Calculated properties

V_Si near the nitrided SiO2/4H-SiC interface on the polar faces (3.2 Å into the 4H-SiC from interface 1, the Si face, (0001), of 4H-SiC against nitrided SiO2, at a site bonded to 4 C) was studied in HISS (remark: one site in one model; the same calculation in HSE06 missed its lab check), where its -2/-3 CTL referenced to the 4H-SiC VBM equals 3.15 eV.
Within binary-encounter-Bethe (BEB) theory on G0W0 levels//ωB97X-D3(BJ), gaseous Bi(vinyl) (name: vinylbismuth) (remark: not checked against measurements) is found to have an electron energy E_max at peak ionization cross section of 57 eV.
A Ga atom (bonded to 4 O at 1.79 to 1.89 Å) in amorphous indium gallium zinc oxide with an atomic ratio of In:Ga:Zn = 2:3:1 (defect-free, quenched sample 8) was studied in r2SCAN (remark: such values missed their lab check; a learned potential made the glass), where its C_Q(⁷¹Ga) equals 16.5 MHz and its asymmetry parameter η of the electric field gradient tensor equals 0.76.
Within r2SCAN, O_i near the a-Al2O3/bixbyite In2O3(001) interface (5.0 Å into the amorphous Al2O3 from interface 1, bonded to 2 Al + 1 O at charge 0, bonded to 3 Al at charge -2, Fermi level at the VBM of bixbyite In2O3, against O2 molecules) (remark: one site in one model; not checked against measurements) is found to have an E_f (q = 0) of 0.93 eV.
Within PBE0-D3(BJ)/SMD//B3LYP-D4, water attack on cluster-modeled ScN (ScF2(H2O)-NHSc(OH)2(H2O)) with Sc-N bond rupture in aqueous solution (3 further explicit waters, in pure water, hydrolysis) (remark: this method missed its lab check; the metal has fewer neighbors than in many solids, so may react far more easily than its film; the metal may hold too few waters; ωB97M-V's barriers on metals are below measured ones; forms with a further bridge, which can be much lower, were left out) is found to have an effective activation Gibbs energy at 25 °C (maximum rise above the lowest preceding minimum, reactants included) of 46.8 kJ/mol and a common logarithm of the transition-state theory (TST) rate per bond per second in pure water at 25 °C of 4.6.
Within PBEsol ΔSCF on r2SCAN+rVV10 geometries, a C atom (bonded to 3 H and N; one of 6 alike) of intact adsorbed SiH(NMe2)3 on adsorbate-free Co(0001) (coverage 1.19 per nm²) (remark: its lab check passed, but had no case like this; at best metastable, as a reacted form is lower; the hole is probably overscreened in this small cell) is found to have a C 1s binding energy (referenced to the Fermi level, calibrated to one measured line) of 285.86 eV.
Hf0.5Zr0.5O2 in the antipolar Pbca structure with a cation-site Sn doping level of 6.25% (clamped to the polar phase's (001) plane at -2% biaxial strain, in its own lowest orientation, one quasi-random Hf15Zr15Sn2O64 cell) was studied in LDA (remark: not checked against measurements), where its calculated band gap (counting any defect levels) equals 3.75 eV.
Within transition-state theory on r2SCAN+rVV10, one He atom in GeSe2 (amorphous) (at one cell's bottleneck, centred 2.46 Å from the nearest atom of the undisturbed glass, closest contact He to Se 2.82 Å) (remark: not checked against measurements; a learned potential made the glass; uncertain by an order of magnitude or more; a real film may be far more permeable) is found to have a base-10 logarithm of the gas permeability of that cell in mol/(m·s·Pa) at 25 °C in the dilute limit of -17.4, a base-10 logarithm of the gas permeability of that cell in mol/(m·s·Pa) at 200 °C in the dilute limit of -15.7 and a base-10 logarithm of the gas permeability of that cell in mol/(m·s·Pa) at 400 °C in the dilute limit of -14.9.
Within a collision-limit estimate on CCSD(T)//PBE0-D3(BJ), the gas-phase reaction LaCp2F → LaCp2 + F (remark: not checked against measurements; a large T1 diagnostic) is found to have a common logarithm of an upper bound on the high-pressure-limit rate constant in s⁻¹ at 200 °C of -54.9, a common logarithm of an upper bound on the high-pressure-limit rate constant in s⁻¹ at 300 °C of -42.4 and a common logarithm of an upper bound on the high-pressure-limit rate constant in s⁻¹ at 400 °C of -33.6.
Within r2SCAN, a Zn atom (bonded to 4 O; 3.79 Å from the defect) at interstitial H (charge -1; as H on metal; nearest metals Zn at 1.6 Å, Zn at 1.6 Å, Ga at 3.0 Å, Zn at 3.5 Å and Zn at 3.6 Å) in amorphous Ga-Zn oxide (Ga:Zn = 1:2) (remark: not checked against measurements; a learned potential made the glass; usually not the lowest form at this charge; includes a lasting rearrangement of the glass; without the cell's charged background, about 0.2 eV higher per unit of positive charge; with the core hole its sign may differ) is found to have an initial-state Zn 1s core-level shift (CLS) from the mean Zn binding energy in the defect-free film of 0.19 eV and a Zn 1s binding energy shift without final-state effects, relative to the same atom in the absence of the defect of 0.09 eV.
Vacancy-assisted beryllium migration in Ni2Al3 [P-3m1] (on Al's site, paired with a vacancy of Al) was studied in r2SCAN, where its net Bader charge of the Be atom in the transition state equals 1.37 e, its μ(Be) at the transition state equals 0 μB, its transition-state relaxation volume equals -6.5 Å³, its d_min(Be-Ni) at the TS equals 2.31 Å and its d_min(Be-Al) at the TS equals 2.65 Å.
Within PBE0-D3(BJ)/SMD//B3LYP-D4, Ti–N bond cleavage in Ti(OH)3-NHTi(OH)3 (a cluster model of an oxidized titanium nitride surface) by H2SO4 in aqueous solution (3 further explicit waters, etchant at 1 mol/L, its parts already together, a path on which the metal first binds the new group) (remark: this method missed its lab check; includes the metal's uptake of water; the metal may hold too few waters; forms with a further bridge, which can be much lower, were left out) is found to have a complexation free energy at 25 °C (reactant complex minus separated reactants) of -69.0 kJ/mol, a Gibbs free energy change at 25 °C from the separated reactants to transition state 1 (Ti-O bond-forming step) of -52.5 kJ/mol and a ΔG(separated reactants → transition state 2) for forming the Ti–O bond at 25 °C of -64.0 kJ/mol.
A surface Zn atom (bonded to 3 O, and to F of the adsorbate; level with the adsorbate-free surface's top heavy atom) beside intact adsorbed MoF6 on bare wurtzite ZnO(10-10) (coverage 0.75 per nm²) was studied in HSE06 ΔSCF on r2SCAN+rVV10 geometries (remark: its lab check passed, but had no case like this; at best metastable, as a reacted form is lower; a bond of the surface opens), where its XPS chemical shift of Zn 2p3/2 from the substrate component equals 0.85 eV.
Within r2SCAN+rVV10, the band of the bend of SeH bonded to Hf (mixed with the torsion of OH bonded to Si; one mode per cell) at the reacting site after the step O-HfCl3* + H2Se → O-HfCl2(SeH)* + HCl (earlier: HfCl4 binds at O-H and loses Cl as HCl) on α-cristobalite SiO2(101) with 4.9 single silanols per nm² (1.6 nm² cell) (remark: not checked against measurements; the product may have lower forms; less sure, as it couples to atoms that were held) is found to have an infrared intensity per cell for polarization perpendicular to the surface of 0.8 km/mol.
Within r2SCAN on HSE06 geometries, the manganese-vacancy pair (Mn_Ga–Vac_Ga) in wurtzite GaN [P63mc] (charge +1, spin 2, about C1 symmetry, nucleus: Ga with 4 N at 1.92 to 1.95 Å, 5.57 Å from the atom with the most spin) (remark: a state with opposed spins is lower; the ground state is unsure) is found to have a CQ(⁶⁹Ga) of 11.2 MHz and a local spin population from Voronoi analysis of -0.007 electrons.
Within LDA, rock-salt MgO:Ti,Li with 2 Ti_Mg and 4 Li_Mg in 16 formula units (lowest arrangement found, stress-free, space group C2/m, pseudocubic axes a ≤ b ≤ c, single domain at 0 K and fixed strain) (remark: the same calculation in r2SCAN+rVV10 missed its lab check; r2SCAN+rVV10 misses the rise in permittivity seen in real (Be,Mg)O films) is found to have a lowest principal value of the static dielectric constant κ of 13.6, a middle principal value of the diagonalised static permittivity tensor of 13.7 and an ε_static (largest eigenvalue) of 16.2.
Within rev-vdW-DF2, CH3CH(CH3)OH* → CH3CH(CH3)O* + H* on Cp-precovered Ir(111) (1.9 Cp/nm²) (1.61 nm² cell) (remark: the layer has a lower arrangement that the search missed) is found to have an O-H bond length in the transition state (breaking bond) of 1.44 Å, a magnitude of the TS imaginary frequency with the slab atoms held fixed of 907 1/cm, a Bader charge on the adsorbate in the transition state (net) of -0.25 e and a zero-point vibrational energy correction to the forward reaction barrier of -0.18 eV.
gaseous In(SiH3)3 (name: tris(silyl)indium) was studied in binary-encounter-Bethe (BEB) theory on G0W0 levels//ωB97X-D3(BJ) (remark: this method missed its lab check), where its maximum total EI cross section equals 19.2 Å².
Within PBEsol, a single Bi adatom on the Ti(0001) surface (remark: the program warned about an electronic state) is found to have a nearest-neighbour distance to Ti at the preferred adsorption site of 2.78 Å, an adsorption height at the most stable site, measured from the clean surface's topmost atom of 2.13 Å and a magnitude of the Hirshfeld atomic spin population N↑ − N↓ of the adatom at the minimum-energy site of 0.01 μB.
Within RPBE//rev-vdW-DF2, the reaction Rh(C2H4)2(acac)* + O* → Rh(CH3C(O)CHC(CH2)O)(C2H4)2* + OH* on Rh(211) precovered with 7.9 O per nm² (1.78 nm² cell, acac: acetylacetonate) (remark: the barrier may be too high, as the path starts above the reactants' lowest state; it binds differently on the clean surface; the clean surface's cell may differ in width) is found to have a transition-state destabilization relative to the clean surface, both energies referenced to the gas (positive = less stable) of 3.29 eV.
Within PBE0-D3(BJ)/SMD//B3LYP-D4 with 12 explicit outer waters, the reaction [Y(C2O4)(H2O)7]⁺ + C2O4²⁻ ⇌ [Y(C2O4)2(H2O)4]⁻ + 3 H2O in aqueous solution (ligand, in any protonation state: oxalate) (remark: the same calculation in ωB97M-V/SMD missed its lab check; the method's mean absolute error on like measurements is 3.3 log units) is found to have a decadic logarithm of the complexation constant at 25 °C of 9.2.
Within rev-vdW-DF2, *SiCl3OH → *SiCl2OH + *Cl on Mo5Si3(110) (Si-terminated) (remark: not checked against measurements) is found to have a reaction energy E_rxn, non-interacting separate adsorbates of -1.65 eV.
The fluorine-titanium pair (F_C–Ti_Si) in 4H-SiC [P63mc] (4H polytype, charge 0, spin 1/2, on the hexagonal site of Si and the quasi-cubic site of C, about Cs symmetry, nucleus: F with 1 Si at 1.62 Å and 1 Ti at 2.02 Å, part of the defect, 2.02 Å from the atom with the most spin) was studied in HSE06 (remark: in a test radical the isotropic part was over 25% off the all-electron value), where its smallest-magnitude ¹⁹F HFC tensor principal component equals -18.0 MHz, its intermediate-magnitude principal value of the ¹⁹F hyperfine tensor equals -32.1 MHz, its largest-magnitude principal value of the ¹⁹F hyperfine tensor equals 167 MHz and its core-polarization contribution to the isotropic ¹⁹F hyperfine constant equals -44.9 MHz.
Within PBEsol, the band of the symmetric Si-H stretch of SiH3 bonded to Ge (one mode per cell) at the reacting site after the step Si2H6(g) → SiH3* + SiH3* (at two bonded surface atoms (bare Si and bare Ge)) on otherwise hydrogen-covered silicon (110) face (1.3 nm² cell) (remark: not checked against measurements; the product may have lower forms; rough, from few k-points) is found to have an IR intensity per cell summed over both in-plane directions of 4.1 km/mol.
Within HSE06, the gallium-vacancy pair (Ga_Al–Vac_O) in theta-Al2O3 [C2/m] (charge -1, spin 1/2, on the Al site with 4 O at a mean 1.77 Å and the O site with 3 Al at a mean 1.79 Å, about C1 symmetry, nucleus: O with 4 Al at 1.79 to 2.03 Å, 2.03 Å from the atom with the most spin) is found to have a smallest-magnitude principal value of the ¹⁷O hyperfine tensor of -58.1 MHz, a ¹⁷O principal hyperfine coupling constant (middle by magnitude) of -58.3 MHz, a largest-magnitude principal value of the ¹⁷O hyperfine tensor of -74.8 MHz and a core contribution to the ¹⁷O Fermi contact term of 3.35 MHz.
Within r2SCAN, Nb on Zr's site in monoclinic ZrO2 [P21/c] (net spin 0 μB at charge +1 and 1 μB at charge 0) (remark: from an extrapolated curve; such barriers missed their lab check, and real ones can be far lower) is found to have a classical electron trapping barrier from configuration-coordinate potential energy curves, defect charge +1 before capture of 0.01 eV.
The reaction Al-N + NH3 → Al-NH2 + H-N of one molecule with one Al-N bond in Al3O3N (amorphous) (lowest found in a search over such bonds) was studied in r2SCAN on r2SCAN+rVV10 geometries (remark: barely checked against measurements; a learned potential made the glass; probably about 0.2 eV too low, to judge by coupled cluster on molecules; the search is unsure in glasses with a metal; the molecule may have easier ways to react), where its ΔE‡ (relative to the separated gas molecule and glass) equals 1.39 eV.
Within ωB97M-V/SMD//B3LYP-D4, the Ge–H bond of the SiGe model cluster Ge(SiH3)3–H oxidized by aqueous H2O2 in the presence of NH3 (3 further explicit waters, etchant at 1 mol/L, its parts already together, one-step oxidation) (remark: this method missed its lab check) is found to have an electronic energy ΔE of the prereaction complex referenced to the free reactants of -25.7 kJ/mol and an E_elec(PC) rel. to isolated reactants of -378.0 kJ/mol.
Within DD-PBE0 on HSE06 geometries, N on O's site next to interstitial H in HfO2 [Pca21] (charge +1, spin 1/2, on the O site with 3 Hf at a mean 2.10 Å, about C1 symmetry, nucleus: Hf with 6 O at 2.05 to 2.20 Å, 1 N at 2.13 Å and 1 H at 2.56 Å, 2.13 Å from the atom with the most spin) (remark: this charge is never the stable one; the electron may be partly the host's own; the isotropic part lacks core polarization) is found to have a Hf-177 isotropic HFCC of -16.9 MHz and a ¹⁷⁷Hf anisotropic hyperfine parameter b (A∥ = a + 2b) of 1.52 MHz.
gaseous SiH(NiPr2) (name: (diisopropylamido)hydridosilicon) was studied in binary-encounter-Bethe (BEB) theory on G0W0 levels//ωB97X-D3(BJ) (remark: not checked against measurements), where its total electron-impact ionization cross section Q_ion(70 eV) equals 24.0 Å², its total electron-impact ionization cross section Q_ion(100 eV) equals 23.0 Å², its total electron-impact ionization cross section Q_ion(200 eV) equals 17.9 Å², its total electron-impact ionization cross section Q_ion(500 eV) equals 10.3 Å² and its total electron-impact ionization cross section Q_ion(1000 eV) equals 6.20 Å².
Within HSE06 ΔSCF on r2SCAN+rVV10 geometries, a C atom (in C2H5Ga; bonded to 3 H and C) of the adsorbed product of the step O-H* + O-GaEt2* → (O)2GaEt* + C2H6 (earlier: GaEt3 binds at O-H and loses Et as C2H6) on hydroxylated β-Ga2O3(010) surface with 5.8 terminal and 5.8 bridging OH groups per nm² (coverage 0.73 per nm²) (remark: not checked against measurements; the product may have lower forms) is found to have a C 1s core-level shift with respect to C bound to 3 H and one C in gas-phase triethylgallium of -0.93 eV.
Within r2SCAN, a Ga atom (neighbours O at 1.94, 1.95, 1.99 and 2.06 Å; H at 1.61 Å; nearest metal Ga at 2.77 Å; 1.61 Å from the defect) at interstitial H (charge -1; as H on metal; nearest metals Ga at 1.6 Å, Zn at 2.1 Å, Ga at 2.3 Å, Ga at 2.9 Å and Ga at 3.1 Å) in amorphous Ga-Zn mixed oxide with a molar Ga-to-Zn ratio of 2:1 (remark: not checked against measurements; a learned potential made the glass; usually not the lowest form at this charge; includes a lasting rearrangement of the glass; without the cell's charged background, about 0.2 eV higher per unit of positive charge; with the core hole its sign may differ) is found to have an initial-state Ga 1s core-level shift (CLS) from the mean Ga binding energy in the defect-free film of -0.30 eV and a Ga 1s binding energy shift without final-state effects, relative to the same atom in the absence of the defect of -0.04 eV.